Calculated properties

crystal	system	functional	remark	reaction energy for N₂ release in the random phase approximation [eV per molecule]
zinc-blende NV	reaction: release_N2	the RPA on a reaction (on r²SCAN's orbitals, with some energies from r²SCAN)	from its rivals	2.54